Computed values

We ran HSE06@PBE on the orthorhombic HgZn2Se3(100) surface (Imm2) (slab thickness = 8.2 Å) and found that its theoretical bandgap is 2.22 eV.